r2SCAN+rVV10 with HSE06 band edges run on R-3m GaGeTe(0001) on P-421m BaSe3(100) finished: valence band offset Ev(GaGeTe) − Ev(BaSe₃) = 0.954 eV, conduction band offset Ec(GaGeTe) − Ec(BaSe₃) = -0.0997 eV
r2SCAN+rVV10 with HSE06 band edges run on MoS₂(0001) [P6₃/mmc] covered by NaF(100) [Fm-3m] finished: valence band offset Ev(NaF) − Ev(MoS₂) = -2.74 eV, conduction band offset Ec(NaF) − Ec(MoS₂) = 4.65 eV
r2SCAN+rVV10 run on Sc₂O₂S(0001) [P6₃/mmc]/Cu₂O(111) [Pn-3m] interface finished: ideal work of separation = 1.10 J m-2, shortest distance across the interface = 1.94 Å, dipole potential step across the interface = -0.526 eV
HSE06 + SOC run on SiGe (Ge fraction 0.90625)/Hg₀.₃₁₂₅Zn₀.₆₈₇₅S₀.₆₈₇₅Se₀.₃₁₂₅ heterojunction on a (110) Ge substrate (remark: this method failed a lab check: barrier for electrons) finished: conduction band offset Ec(Hg₀.₃₁₂₅Zn₀.₆₈₇₅S₀.₆₈₇₅Se₀.₃₁₂₅) − Ec(Si₀.₀₉₃₇₅Ge₀.₉₀₆₂₅) = -0.498 eV
r2SCAN+rVV10 run on Sn(100) [I4₁/amd]/NiMnSb(110) [F-43m] interface finished: ideal work of separation = 1.39 J m-2, shortest distance across the interface = 2.55 Å, work function difference (Sn minus NiMnSb) = -0.511 eV
r2SCAN+rVV10 with HSE06 band edges run on P63/mmc MoS2(0001) on I-42d CuInS2(101) finished: valence band offset Ev(MoS₂) − Ev(CuInS₂) = -0.00112 eV, conduction band offset Ec(MoS₂) − Ec(CuInS₂) = 0.257 eV
r2SCAN+rVV10 run on RuO₂(101) [P4₂/mnm]/ThIr₅(0001) [P6/mmm] interface, coincidence cell 2 finished: ideal work of separation = 3.37 J m-2, shortest distance across the interface = 1.94 Å, work function difference (RuO₂ minus ThIr₅) = 0.612 eV
r2SCAN+rVV10 run on Im-3m Na(110) on P63/mmc Sr(0001), fit 4 finished: ideal work of separation = 0.615 J m-2, shortest distance across the interface = 3.67 Å, work function difference (Na minus Sr) = 0.0441 eV